Simulation summary

Task: estimate the rev-vdW-DF2//r2SCAN+rVV10 result for the reaction HfCl4 → HfCl3* + Cl* at a full inhibitor layer of acetic acid (bound by AcOH → C2H3O2* + ½ H2; 6.8 per nm²) on clean Co(0001) (A = 1.47 nm² per cell) (remark: not checked against measurements; from a constrained structure, not a true saddle; the inhibitors move aside, over an unknown barrier; the top may be a constrained point on the way into the layer).
Answer: E_TS relative to the separated reactants -0.29 eV and transition-state destabilization by the inhibitor (positive if raised), inhibited minus uninhibited surface at their respective best sites 1.45 eV

Q: What does r2SCAN+rVV10 give for (Sc, Sb) co-doped anatase TiO₂ (1 Sc_Ti + 1 Sb_Ti in 8 f.u.) (most stable of the configurations tested, unstressed, monoclinic Cm) (remark: not checked against measurements)?
A: The smallest of the lattice parameters a, b and c is 3.812 Å, the intermediate lattice parameter is 3.815 Å, the largest of the lattice constants a, b and c is 9.723 Å, the formula-unit volume is 35.35 Å^3 and the maximum displacement from an ideal lattice site is 0.13 Å.

Task: estimate the ωB97M-V//ωB97X-D3(BJ) result for HfF₃(NH₃)⁻(g) → HfF₃⁻(g) + NH₃(g) (remark: not checked against measurements).
Answer: energy of dissociation at 0 K 0.34 eV

Task: estimate the transition-state theory on CCSD(T)//PBE0-D3(BJ) result for the gas-phase reaction SnH3(iPr) → SnH4 + propene (remark: not checked against measurements).
Answer: log10 of the high-pressure-limit rate constant in s⁻¹ at 200 °C -25.4, log10 of the high-pressure-limit rate constant in s⁻¹ at 300 °C -18.6 and log10 of the high-pressure-limit rate constant in s⁻¹ at 400 °C -13.8

Q: What does HSE06 on r2SCAN geometries give for a Ga atom (neighbours O at 1.85, 1.86 and 1.92 Å; nearest metal In at 3.16 Å; 1.8 Å from the defect) with the most spin in its sphere at an O vacancy (charge +1; the missing O was bonded to 2 In and 1 Ga; nearest metals Ga at 1.8 Å, In at 2.5 Å, In at 2.6 Å, Ga at 2.9 Å and In at 3.6 Å) in amorphous InGaO_x (In/Ga = 3/1) (remark: not checked against measurements; a learned potential made the glass; it may ionize in a larger cell; this method's Ga and In couplings were 30 to 70% too small in two measured radicals; the isotropic part lacks core polarization; this form is never the stable one in HSE06)?
A: The isotropic ⁶⁹Ga hyperfine interaction A_iso is 2264 MHz, the smallest-magnitude principal value of the ⁶⁹Ga hyperfine tensor is 2192 MHz, the ⁶⁹Ga hyperfine tensor eigenvalue of second-largest magnitude is 2193 MHz and the principal value of A(⁶⁹Ga) with the largest magnitude is 2408 MHz.

Q: What does r2SCAN on r2SCAN+rVV10 geometries give for a free-standing (111) film of 5 cation layers cut from monoclinic (P21/c) HfO2 (with 1 HCl taken up on each face per 49 Å² cell) (remark: not checked against measurements; sensitive to the arrangement of H)?
A: The absolute vacuum-level difference between the two surfaces is 0.00 eV.

Q: What does ωB97M-V//ωB97X-D3(BJ) give for gaseous TaCl4(dmae) (name: tetrachloro(2-dimethylaminoethoxo)tantalum)?
A: The Cl 3p AO contribution to the ionized MO (vertical ionization) is 98 % and the root-mean-square radius of the orbital emptied on vertical ionisation is 2.3 Å.

Task: estimate the PBE0-D3(BJ)//ωB97X-D3(BJ) result for dissociative electron capture by gaseous RhCl(OH) to form the RhCl⁻ anion and neutral OH (remark: not checked against measurements).
Answer: thermodynamic energy threshold E_thr at 0 K 1.48 eV